clean Cu(111), Cl atom (bonded to As; one of 2 alike) of intact adsorbed AsCl3, coverage = 1.14/nm2
functional: r2SCAN+rVV10
remark: at best metastable, as a reacted form is lower
bond distance R(Cl–As): 2.21 Å
vertical offset Δz from the highest non-H atom of the pre-adsorption surface: 3.6 Å